LiPbP (P63mc) by r2SCAN => ΔEf -0.35 eV atom⁻¹
Li16Nd5S4Cl23 (F-43m) by r²SCAN+rVV10 => ΔEf -2.20 eV atom⁻¹